PBEsol+D3 run on In7P2As2Sb3 (space group R3m) finished: heat of formation = -0.10 eV per atom
HSE06 run on ZrHf2C3 (space group I4/mmm) finished: volume = 12.6 Å³ per atom
r²SCAN+SOC run on In3Sc (space group Fm-3m) finished: D(E) averaged from about 0.2 eV below to about 0.2 eV above E_F = 0.760 states/eV per atom, average Fermi velocity = 6.352 10⁵ m/s
MS-PBEl run on Al2NiPt (space group I-4m2) finished: volume = 13.2 Å³ per atom
AM05 run on La2GeMoO8 (space group I-4) (remark: doubtful: it includes the strain energy of another functional's geometry) finished: heat of formation = -2.61 eV per atom
OFR2 run on GaLaAlCa (space group F-43m) finished: heat of formation = -0.41 eV per atom
HISS+SOC run on Mg2BeZnSe4 (space group I-42m) finished: conduction-band effective mass = 0.21 m0
N12-SX run on HfCdN2 (space group R-3m) finished: computed electronic band gap = 2.79 eV
PBEsol run on SnPd (space group P63/mmc) (remark: without LO-TO splitting) finished: highest-frequency Γ mode without LO–TO splitting = 223 cm-1
r2SCAN run on Y2BaO4 (space group Cmcm), constrained to the BaLa2O4 lattice finished: mean nearest-neighbour distance = 2.400 Å, mean distance between the yttrium site and the 6 closest atoms = 2.416 Å
r2SCAN run on MoP2 (space group C2/m), +3% biaxial strain in the (001) plane, other dimensions held finished: mean nearest-neighbour distance = 2.436 Å, smallest first-neighbour distance of phosphorus = 2.250 Å, distance from P to its farthest first-shell neighbor = 2.807 Å
HSE06 run on In2AlAs2Sb (space group I-4m2), at 1.5 GPa finished: computed minimum direct band gap = 0.904 eV
r2SCAN run on B19 IrMo, -2% [001] uniaxial strain (remark: without LO-TO splitting) finished: highest-frequency Γ mode without LO–TO splitting = 236 cm-1
r²SCAN+D3(BJ)-ATM run on Cd3MgSe2S2 (space group Cmm2) finished: conduction-band effective mass = 0.17 m0
r²SCAN+rVV10 run on Sc7InN8 (space group Cmmm) finished: computed electronic band gap = 0.80 eV
SevenNet-l3i5 (machine-learned potential) run on Hf3CO2 (space group I4/mmm) finished: lowest q = 0 optical phonon frequency ν_opt (minus sign if imaginary) = 75.43 cm-1